{"formula": "V4NbCN4", "sg": "R3m, rhombohedral", "xc": "DFT-PBEsol", "density of electronic states g(E) within roughly 0.2 eV on either side of the Fermi level [states/eV per atom]": 0.648}
{"formula": "ScPt5P", "sg": "P4/mmm", "xc": "DFT-PBEsol", "density of electronic states g(E) within roughly 0.2 eV on either side of the Fermi level [states/eV per atom]": 0.200, "Hill shear modulus [GPa]": 85.79, "modulus of elasticity (Hill average) [GPa]": 229.3, "elastic stiffness constant C11 [GPa]": 334.2, "elastic stiffness constant C12 [GPa]": 214.2, "elastic stiffness constant C13 [GPa]": 157.3}
{"formula": "TaNbRh6", "sg": "P4/mmm, tetragonal", "case": "ε_biax = -1.5% in the (001) plane", "xc": "AM05", "density of electronic states g(E) within roughly 0.2 eV on either side of the Fermi level [states/eV per atom]": 0.525}
{"formula": "VTaNbN3", "sg": "P3m1, trigonal", "case": "12 GPa", "xc": "DFT (r2SCAN)", "density of electronic states g(E) within roughly 0.2 eV on either side of the Fermi level [states/eV per atom]": 0.563}
{"formula": "LaPdCuCd", "sg": "R3m, rhombohedral", "case": "constrained to the LaPdCuZn lattice", "xc": "WC", "density of electronic states g(E) within roughly 0.2 eV on either side of the Fermi level [states/eV per atom]": 0.587, "average Fermi velocity [10⁵ m/s]": 5.029}
{"formula": "Ta7Mo", "sg": "Pmmm", "xc": "TPSS", "density of electronic states g(E) within roughly 0.2 eV on either side of the Fermi level [states/eV per atom]": 1.086}
{"formula": "CoVAl", "sg": "I4mm", "case": "on the lattice of CoFeAl", "xc": "BEEF-vdW", "density of electronic states g(E) within roughly 0.2 eV on either side of the Fermi level [states/eV per atom]": 0.975, "average Fermi velocity [10⁵ m/s]": 2.449}
{"formula": "Ta5Pd2", "sg": "I4/mmm, tetragonal", "case": "uniaxial strain ∥ [100]: +3.6%", "xc": "SCAN", "density of electronic states g(E) within roughly 0.2 eV on either side of the Fermi level [states/eV per atom]": 0.853}
{"formula": "Mg5Lu", "sg": "P4/mmm, tetragonal", "xc": "hybrid DFT (HSE06)", "density of electronic states g(E) within roughly 0.2 eV on either side of the Fermi level [states/eV per atom]": 0.333}
{"formula": "Ti3NbFe", "sg": "C2/m, monoclinic", "xc": "DFT-PBEsol", "density of electronic states g(E) within roughly 0.2 eV on either side of the Fermi level [states/eV per atom]": 1.032}
{"formula": "TiAl3-type Pd3In", "sg": "I4/mmm, tetragonal", "case": "uniaxial strain ∥ [100]: +3%", "xc": "WC", "density of electronic states g(E) within roughly 0.2 eV on either side of the Fermi level [states/eV per atom]": 0.403, "average Fermi velocity [10⁵ m/s]": 6.388}
{"formula": "ZrTa2C3", "sg": "I4/mmm, tetragonal", "case": "+2.4% strain along [100], no Poisson relaxation", "xc": "DFT (r2SCAN)", "density of electronic states g(E) within roughly 0.2 eV on either side of the Fermi level [states/eV per atom]": 0.294, "strain energy [meV per atom]": 11.11, "σ (uniaxial, tension positive) [GPa]": 12.27}
{"formula": "LaZnAl2Ga", "sg": "I4mm, tetragonal", "xc": "r²SCAN-L", "density of electronic states g(E) within roughly 0.2 eV on either side of the Fermi level [states/eV per atom]": 0.297}
{"formula": "TiS", "sg": "P-6m2, hexagonal", "xc": "LAK", "density of electronic states g(E) within roughly 0.2 eV on either side of the Fermi level [states/eV per atom]": 0.152, "average Fermi velocity [10⁵ m/s]": 2.467}
{"formula": "Mg4Sb2N", "sg": "I4/mmm, tetragonal", "xc": "HSE03", "density of electronic states g(E) within roughly 0.2 eV on either side of the Fermi level [states/eV per atom]": 0.323}
{"formula": "epsilon-Fe", "xc": "r²SCAN+rVV10", "density of electronic states g(E) within roughly 0.2 eV on either side of the Fermi level [states/eV per atom]": 1.151, "average Fermi velocity [10⁵ m/s]": 3.740}
{"formula": "Ti7Pb", "sg": "I4/mmm, tetragonal", "xc": "SCAN", "density of electronic states g(E) within roughly 0.2 eV on either side of the Fermi level [states/eV per atom]": 1.203}
{"formula": "Ti5In2", "sg": "C2/m", "xc": "DFT (LDA)", "density of electronic states g(E) within roughly 0.2 eV on either side of the Fermi level [states/eV per atom]": 1.091}
{"formula": "PdNb2S6", "sg": "C2/m, monoclinic", "case": "uniaxial strain ∥ [010]: +2%", "xc": "rVV10", "density of electronic states g(E) within roughly 0.2 eV on either side of the Fermi level [states/eV per atom]": 0.139, "strain energy [meV per atom]": 3.605, "σ (uniaxial, tension positive) [GPa]": 2.975}
{"formula": "HfZr2S2Te4", "sg": "Cm, monoclinic", "case": "ε_biax = +2.4% in the (001) plane", "xc": "SG4", "density of electronic states g(E) within roughly 0.2 eV on either side of the Fermi level [states/eV per atom]": 0.177}
{"formula": "ScTiPbN", "sg": "P-3m1, trigonal", "xc": "DFT-PBEsol", "density of electronic states g(E) within roughly 0.2 eV on either side of the Fermi level [states/eV per atom]": 0.452, "Hill shear modulus [GPa]": 74.59, "modulus of elasticity (Hill average) [GPa]": 185.8, "elastic stiffness constant C11 [GPa]": 244.2, "elastic stiffness constant C12 [GPa]": 86.45, "elastic stiffness constant C13 [GPa]": 54.64}
{"formula": "Cu7Ag2", "sg": "P-31m", "xc": "r²SCAN-L", "remark": "doubtful", "density of electronic states g(E) within roughly 0.2 eV on either side of the Fermi level [states/eV per atom]": 0.260}
{"formula": "AlGa4NSb4", "sg": "R3m", "xc": "DFT-PBEsol", "density of electronic states g(E) within roughly 0.2 eV on either side of the Fermi level [states/eV per atom]": 0.140}
{"formula": "TiMoN", "sg": "I41md, tetragonal", "case": "uniaxial strain ∥ [110]: -1%", "xc": "LAK", "density of electronic states g(E) within roughly 0.2 eV on either side of the Fermi level [states/eV per atom]": 0.682}